| Compound | Case | Functional | Remark | Energy change from the stoichiometric interface (relative to O2 at 0 K, uncorrected) [eV per O added] |
|---|---|---|---|---|
| MFM capacitor at 0 V (ferroelectric: Pca21 Hf<sub>0.5</sub>Zr<sub>0.5</sub>O<sub>2</sub> (111), both electrodes: Ir (111)) | 6 cation planes thick, ordered alloy, fcc Ir strained to fit the film, abrupt single-domain model, polarization counted from cubic fluorite, with 1/2 O added for each outermost cation at its top interface, polarized away from the top interface | LDA on r²SCAN+rVV10 geometries | not checked against measurements; includes any change in the interface's reconstruction | -1.66 |